Simulation summary

α-quartz silicon(IV) oxide, Mg_Si–P_Si, net spin 0 μB at charge +1 and 1 μB at charge 0, in a metastable form at charge 0 by DD-r2SCAN (remark: it has rearranged away from the named sites; a lower electronic state was found; one vibration describes it poorly; such values missed their lab check) → Huang-Rhys parameter for charge state +1, from the relaxed geometry of charge state 0 64, effective vibrational energy ħΩ of the charge +1 state along the +1/0 configuration coordinate 54 meV, Huang-Rhys parameter for charge state 0, from the relaxed geometry of charge state +1 250, effective vibrational energy ħΩ of the charge 0 state along the +1/0 configuration coordinate 24 meV, free-to-bound emission linewidth at 0 K (electron capture in charge state +1) 1.06 eV
amorphous In-Zn-O with In:Zn = 5:1, In atom (bonded to 5 O; 3.47 Å from the defect) at an O vacancy (charge 0; the missing O was bonded to 3 In and 1 Zn; nearest metals In at 2.0 Å, In at 2.2 Å, In at 2.5 Å, Zn at 3.3 Å and In at 3.5 Å) by HSE06 on r2SCAN geometries (remark: such values missed their lab check, which had only other elements; a learned potential made the glass; it may ionize in a larger cell) → ¹¹⁵In NQCC (C_Q) 294 MHz
H₃PO₄-assisted Ge-Si hydrolysis step in aqueous etching of SiGe (modeled by the Ge(OH)₃-SiH₃ cluster), 3 further explicit waters, etchant at 1 mol/L, direct path with no adduct by ωB97M-V/SMD//B3LYP-D4 (remark: this method missed its lab check; ωB97M-V's barriers for Ge and SiGe are far above those from measured etch rates) → activation free energy at 25 °C (largest rise from the reactants or any earlier minimum) 182.1 kJ/mol, log₁₀(k_TST/s⁻¹) per bond (25 °C, [etchant] = 1 M) -19.1, log_10 of the per-bond second-order Eyring rate constant (M⁻¹ s⁻¹) at 25 °C in the dilute limit -19.1
Al₃N₄Y (Cm, no. 8), Re_Al, an ordered alloy, on the 2a site with 4 N neighbours at a mean 1.96 Å by DD-RSH-CAM (remark: a charge may not be stable; a further charge may be stable) → minimum stable charge q_min -2 e
theta-aluminum(III) oxide, Hf_Al, charge 0, spin 1/2, on the Al site with 6 O at a mean 1.93 Å, about Cs symmetry, nucleus: Al with 4 O at 1.76 to 1.79 Å, 3.0 Å from the atom with the most spin, mean of 2 alike by r2SCAN on HSE06 geometries (remark: the sign means little, as η is near 1) → ²⁷Al quadrupolar coupling constant -4.76 MHz
cubic diamond (carbon), Li_C, net spin 2 μB at charge +1 and 3 μB at charge 0 by HISS (remark: the spin is unsure; such values missed their lab check) → vertical optical emission energy, conduction band to defect, charge +1 before capture 4.52 eV, vertical electron photoionization energy of the defect in charge state 0 4.87 eV, vertical optical emission energy, defect to valence band, charge 0 before capture 1.15 eV, E_abs for hole photoemission to the valence band from q = +1 (vertical) 1.50 eV
aqueous equilibrium [Hf(OH)4(H2O)2] + H3P2O7⁻ + H⁺ ⇌ [Hf(H2P2O7)(OH)2(H2O)4], ligand, in any protonation state: pyrophosphate by ωB97M-V/C-PCM//B3LYP-D4 with no outer waters and a literature proton hydration energy (remark: not checked against measurements, and ωB97M-V/SMD's mean absolute error on binding constants is 9.3 log units) → log K at 25 °C 17.0
As substituted for one Ta atom 3.3 Å beneath the N-terminated (101̄1) surface of ε-TaN by rev-vdW-DF2 (remark: this method missed its lab check on pure metals) → E_form(As_Ta) with respect to AsH₃(g) − 3/2 H₂(g) and solid Ta 3.53 eV
polar orthorhombic (Pca21) HfO2 with La on 12.5% of the cation sites and compensating vacancies on 3.12% of the O sites, (001) film at -2% biaxial strain, one quasi-random Hf28La4O62 cell, uniform polarization reversal with oxygen crossing the cation planes, through Pbcm by GGA-PBEsol (remark: not checked against measurements; the polar phase is strongly distorted) → ferroelectric switching energy barrier 177.0 meV per formula unit, ΔE(reversed − initial), same dopant site occupancy 69.3 meV per formula unit, spontaneous polarisation along c, taken as half the switched charge 78.6 μC/cm²
gas-phase ligand-exchange reaction RuOF₄ + AlH(CH₃)₂ → RuH(O)F₃ + Al(CH₃)₂F by ωB97M-V//ωB97X-D3(BJ) → ratio of the Eckart tunneling-corrected to the uncorrected rate constant for the highest TS at 100 °C 1, ratio of the Eckart tunneling-corrected to the uncorrected rate constant for the highest TS at 200 °C 1, ratio of the Eckart tunneling-corrected to the uncorrected rate constant for the highest TS at 300 °C 1, ratio of the Eckart tunneling-corrected to the uncorrected rate constant for the highest TS at 400 °C 1
wurtzite AlN (P63mc), Hf on Al's site next to Ti on Al's site, charge +1, spin 1/2, about Cs symmetry, nucleus: N with 2 Al at 1.88 Å, 1 Hf at 2.01 Å and 1 Ti at 2.08 Å, 2.08 Å from the atom with the most spin by HSE06 hybrid DFT → isotropic hyperfine parameter A_iso of ¹⁴N -3.32 MHz, nitrogen-14 anisotropic hyperfine parameter (A∥ − a)/2 1.56 MHz, quadrupolar coupling constant C_Q for nitrogen-14 -1.13 MHz, EFG asymmetry (V_xx − V_yy)/V_zz 0.33, spin-up minus spin-down electron count in the atom's Voronoi cell 0.036 electrons, s-projected spin magnetization within the atom's PAW sphere -0.001 electrons
amorphous In-Ga-Zn oxide (In:Ga:Zn = 3:1:2), In atom (bonded to 6 O; 3.22 Å from the defect) at an O vacancy with one H 3.3 Å away (charge -1; as H on metal; the missing O was bonded to 3 In and 1 Zn; the metals nearest to the vacant site are In at 1.7 Å, In at 2.1 Å, In at 2.5 Å, In at 2.7 Å and Zn at 3.7 Å) by r2SCAN meta-GGA (remark: not checked against measurements; a learned potential made the glass; it may ionize in a larger cell; metals trap two of the electrons, and in HSE06 such forms are almost never as stable as charge +1; without the cell's charged background, about 0.2 eV higher per unit of positive charge; with the core hole its sign may differ) → ΔE_B(In 1s, initial state) with respect to the pristine-film In average -0.53 eV, initial-state contribution to the In 1s binding energy shift, referenced to the same atom with no defect present -0.17 eV
zinc-assisted abstraction MoOCl₃* + Zn* → MoOCl₂* + ZnCl* on Mo(110) precovered with 14.3 Zn per nm², 1.12 nm² cell by harmonic transition-state theory on RPBE//rev-vdW-DF2 (remark: a lower minimum lies just before the saddle; may be too fast, as any rise to the separated fragments isn't counted) → log10 of the forward reaction rate per site in s⁻¹ at unit coverages and 200 °C 11.5, log10 of the forward reaction rate per site in s⁻¹ at unit coverages and 300 °C 11.7, log10 of the forward reaction rate per site in s⁻¹ at unit coverages and 400 °C 11.8
a Si vacancy near the interface of SiO2 on 4H-SiC(1-100), 1.9 Å into the 4H-SiC from interface 1, at a site bonded to 4 C by HSE06 hybrid DFT (remark: one site in one model; the defect moves or rebonds away from this site; a broken-symmetry spin state; this method missed its lab check; includes rebonding) → ΔQ between the relaxed geometries of charge states 0 and -2 10.2 amu^½ Å
La-doped polar orthorhombic (Pca2_1) HfO₂ with La on 6.25% of cation sites, compensating vacancies on 1.56% and uncompensated vacancies on 3.12% of the O sites, stress-free, one quasi-random Hf30La2O61 cell, uniform polarization reversal with the polar and spacer layers swapping roles by DFT-LDA (remark: the same calculation in r2SCAN+rVV10 missed its lab check; an electronic state is unsure; real films switch at far lower fields) → intrinsic coercive field from the maximum slope of the switching path, forward 13.1 MV/cm, backward intrinsic coercive field (maximum-slope estimate from the switching path) 8.3 MV/cm
ZnO (hexagonal, P63mc) with 6.25% Ti occupancy on the Zn site (2.6×10²¹ cm⁻³), periodic array of neutral dopants, at the undoped r2SCAN lattice, site symmetry m, no spin-orbit coupling by TASK on r2SCAN geometries (remark: not checked against measurements; another form is close in energy, and other methods may prefer it) → total moment μ_tot per dopant 1.09 Bohr magnetons, local magnetic moment of Ti 1.03 Bohr magnetons, magnetization on the sites adjacent to Ti -0.12 Bohr magnetons